PtAl2 (Fm-3m), free-standing 1.05 nm diameter [110] nanowire, 21 atoms per repeat, as Al14Pt7, 300 K, current along the wire
functional: r2SCAN
remark: not checked against measurements; partly reconstructed from the ideal cut
ballistic-limit conductance (chemical potential shift Δμ = -0.2 eV): 5.88 G₀
ballistic-limit conductance (chemical potential shift Δμ = -0.1 eV): 5.96 G₀
ballistic-limit conductance (chemical potential shift Δμ = +0.1 eV): 6.55 G₀
ballistic-limit conductance (chemical potential shift Δμ = +0.2 eV): 5.14 G₀